Calculated properties

At the r2SCAN level, Ba<sub>3</sub>InRhO<sub>6</sub> (R-3c) (600 K) shows a size of cubic forces relative to harmonic forces in per cent for classical thermal motion of 23, a percentage contribution of four-phonon processes to the scattering of heat-carrying phonons of 8 and a tunnelling contribution as a percentage of thermal conductivity of 15. According to r2SCAN+rVV10, MgHgSn<sub>2</sub>P<sub>4</sub> (I-4) (600 K) has a size of cubic forces relative to harmonic forces in per cent for classical thermal motion of 25, a percentage contribution of four-phonon processes to the scattering of heat-carrying phonons of 36 and a tunnelling contribution as a percentage of thermal conductivity of 6. According to r2SCAN, Mg<sub>2</sub>GeSe<sub>4</sub> (Pnma) (300 K) has a size of cubic forces relative to harmonic forces in per cent for classical thermal motion of 18, a percentage contribution of four-phonon processes to the scattering of heat-carrying phonons of 6 and a tunnelling contribution as a percentage of thermal conductivity of 9. According to r2SCAN+U, BiCrTeO<sub>6</sub> (P-31c) (600 K) has a size of cubic forces relative to harmonic forces in per cent for classical thermal motion of 19, a percentage contribution of four-phonon processes to the scattering of heat-carrying phonons of 14 and a tunnelling contribution as a percentage of thermal conductivity of 16. At the r2SCAN level, YHfSbO<sub>6</sub> (P-31c) (600 K) shows a size of cubic forces relative to harmonic forces in per cent for classical thermal motion of 20, a percentage contribution of four-phonon processes to the scattering of heat-carrying phonons of 6 and a tunnelling contribution as a percentage of thermal conductivity of 11. According to r2SCAN, Na<sub>2</sub>HgO<sub>2</sub> (I4/mmm) (300 K) has a size of cubic forces relative to harmonic forces in per cent for classical thermal motion of 20, a percentage contribution of four-phonon processes to the scattering of heat-carrying phonons of 14 and a tunnelling contribution as a percentage of thermal conductivity of 3. According to r2SCAN, spinel Y2MgS4 (Fd-3m) (at 600 K) has a size of cubic forces relative to harmonic forces in per cent for classical thermal motion of 27, a percentage contribution of four-phonon processes to the scattering of heat-carrying phonons of 13 and a tunnelling contribution as a percentage of thermal conductivity of 8. According to r2SCAN+rVV10, Tl<sub>3</sub>Sc<sub>3</sub>PaS<sub>8</sub> (R-3m) (300 K) has a size of cubic forces relative to harmonic forces in per cent for classical thermal motion of 18, a percentage contribution of four-phonon processes to the scattering of heat-carrying phonons of 21 and a tunnelling contribution as a percentage of thermal conductivity of 15.